DFT results

tetragonal MnGaSi in I4/mmm by BLYP → formation energy 0.0 eV/atom